DFT results

With DFT-LDA, we obtain for calcium fluoride [Fm3̄m] ((001) plane strained biaxially by +4.5%) an E(ε) − E(0) of 30.64 meV/atom and a half-trace of the in-plane stress tensor (compression negative) of 8.002 GPa.